Computed values

r2SCAN predicts that hexagonal GaRh3Sr2 in P63/mmc, no. 194 has a net magnetic moment of 0.0 μB/atom.